hexagonal CdSe (0001)A on a rhombohedral TlSbTe<sub>2</sub> (0001) substrate / r2SCAN+rVV10 with HSE06 band edges / valence-band edge of the film above that of the substrate: -1.30 eV
Pnma TiSi(001) on P63/mmc MnTe(11-20) / r2SCAN+rVV10 / shortest nearest-neighbor distance across the interface: 2.61 Å / interface dipole: -0.64 eV
junction between Sr<sub>0.5</sub>Ba<sub>0.5</sub>HfO<sub>3</sub> and PbSnO<sub>3</sub>, (001) orientation, at the in-plane lattice constant of PbSnO<sub>3</sub> / a dielectric-dependent hybrid+SOC / valence-band edge of the first layer above that of the second layer: -0.965 eV / calculated energy gap of the first layer: 6.009 eV / calculated energy gap of the second layer: 3.003 eV
P-3m1 La2O2S(0001) on C2/c Y2SiO5(10-1) / r2SCAN+rVV10 / W<sub>sep</sub>: 1.10 J m-2 / shortest nearest-neighbor distance across the interface: 2.07 Å / interface dipole: -1.05 eV
orthorhombic FeP<sub>2</sub> (101) on orthorhombic Cs<sub>2</sub>Se<sub>3</sub> (010) / r2SCAN+rVV10 / W<sub>sep</sub>: 0.75 J m-2 / shortest nearest-neighbor distance across the interface: 2.48 Å / interface dipole: 2.98 eV
tetragonal CuGaTe<sub>2</sub> (110) on a half-Heusler LiAlSi (110) substrate / r2SCAN+rVV10 with HSE06 band edges / valence-band edge of the film above that of the substrate: -0.42 eV / conduction-band edge of the film above that of the substrate: 0.32 eV
a-HfO<sub>2</sub> with a largely disordered Tl<sub>3</sub>Ta overlayer, interfacial oxygen 7 nm⁻² / r2SCAN meta-GGA (remark: a learned potential made the glass) / vacuum WF of the gate electrode with the dielectric removed: 4.156 eV
film of Os on Si (001) / r2SCAN with HSE06 band edges / Schottky barrier Φ<sub>n</sub>: 0.58 eV / Schottky barrier Φ<sub>p</sub>: 0.54 eV; vs measured: Os on Si: Schottky barrier for electrons = 0.7 eV (300 K, n-type; average where reported values spread)
tetragonal ZnSnAs<sub>2</sub> (110) on a tetragonal ZnGeAs<sub>2</sub> (110) substrate / r2SCAN+rVV10 (remark: not checked against measurements) / valence-band edge of the film above that of the substrate: -0.01 eV / conduction-band edge of the film above that of the substrate: -0.33 eV
P-6m2 InSe(0001) on I4/mmm Rb2HgO2(001) / r2SCAN+rVV10 with HSE06 band edges / valence-band edge of the film above that of the substrate: -0.60 eV / conduction-band edge of the film above that of the substrate: -2.89 eV
L21 Co<sub>2</sub>FeSi (110) on rhombohedral BiFeO<sub>3</sub> (11-20) / r2SCAN+rVV10 (remark: this method failed a lab check: work of separation) / W<sub>sep</sub>: 1.92 J m-2
junction between Ge<sub>0.90625</sub>Si<sub>0.09375</sub> and Ga<sub>0.375</sub>Al<sub>0.625</sub>As, (110) orientation, at the in-plane lattice constant of Ge / HSE06+SOC / valence-band edge of the first layer above that of the second layer: 0.951 eV / calculated energy gap of the first layer: 0.749 eV / calculated energy gap of the second layer: 1.950 eV
junction between BiLu<sub>0.5</sub>Al<sub>0.5</sub>O<sub>3</sub> and KNb<sub>0.5</sub>Ta<sub>0.5</sub>O<sub>3</sub>, (001) orientation, at the in-plane lattice constant of SrTiO<sub>3</sub> / a dielectric-dependent hybrid+SOC / valence-band edge of the first layer above that of the second layer: 0.460 eV / calculated energy gap of the first layer: 3.419 eV / calculated energy gap of the second layer: 3.378 eV
cubic HfN (100)/cubic ThO<sub>2</sub> (110) stack / r2SCAN+rVV10 with HSE06 band edges (remark: this method failed a lab check: a barrier's change between two metals on one substrate) / Schottky barrier Φ<sub>n</sub>: 1.15 eV / Schottky barrier Φ<sub>p</sub>: 4.88 eV
2D heterostructure WS<sub>2</sub>/W<sub>0.75</sub>Mo<sub>0.25</sub>Te<sub>2</sub> / HSE06 with r2SCAN's spin-orbit shift / calculated energy gap of the bottom layer: 1.223 eV / calculated energy gap of the top layer: 2.044 eV
cubic ScB<sub>12</sub> (110)/tetragonal InGaAs<sub>2</sub> (100) [zincblende (110)] stack / r2SCAN+rVV10 with HSE06 band edges (remark: this method failed a lab check: a barrier's change between two metals on one substrate) / Schottky barrier Φ<sub>n</sub>: -0.14 eV / Schottky barrier Φ<sub>p</sub>: 0.70 eV
PtTe2 on MoSTe / r2SCAN+rVV10 with HSE06 band edges / conduction-band edge of the top layer above that of the bottom layer: -0.558 eV
amorphous Si0.6Sr0.4O1.6 on 4H-SiC / r2SCAN with hybrid band edges (remark: a learned potential made the glass; this method failed a lab check: barrier for electrons) / conduction band offset (insulator minus the semiconductor): 2.098 eV
WSeTe on Mo0.5W0.5Se2 / r2SCAN+rVV10 / areal binding energy: 17.75 meV/Å² / interlayer distance: 3.755 Å / interface dipole: -0.094 eV
amorphous LaYO3 on 4H-SiC / r2SCAN with hybrid band edges (remark: a learned potential made the glass) / valence band offset (barrier for holes from the semiconductor into the insulator): 2.29 eV
A15 W (111) on rhombohedral InSe (0001) / r2SCAN+rVV10 (remark: this method failed a lab check: work of separation) / W<sub>sep</sub>: 2.21 J m-2
β-BaCu<sub>4</sub>S<sub>3</sub> (011) on a rhombohedral RbLuS<sub>2</sub> (10-14) substrate / r2SCAN+rVV10 with HSE06 band edges / valence-band edge of the film above that of the substrate: 0.76 eV / conduction-band edge of the film above that of the substrate: -1.61 eV
chalcopyrite MgGeP<sub>2</sub> (001) on a cubic ZnSe (100) substrate / r2SCAN+rVV10 with HSE06 band edges (remark: not checked against measurements) / valence-band edge of the film above that of the substrate: -0.08 eV / conduction-band edge of the film above that of the substrate: -0.33 eV
junction between Pb0.5Sr0.5TiO3 and KNbO3, (001) orientation, at the in-plane lattice constant of Pb0.5Sr0.5TiO3 / a dielectric-dependent hybrid+SOC (remark: this method failed a lab check: barrier for electrons) / conduction-band edge of the second layer above that of the first layer: -0.616 eV